Computed values

1. substitutional N at the O site in low-density amorphous InGaZnO₄ (ρ = 5.24 g/cm³), at an O site with original bond lengths of 1.84 and 1.84 Å (Ga–O) and 2.04 Å (Zn–O): HSE06 (relaxed in HSE06) (remark: a learned potential made the glass; not checked against measurements, and a related check on crystals missed; the RPA puts such levels lower in energy; one site in one model) E_CBM - E(+1/-1) 0.80 eV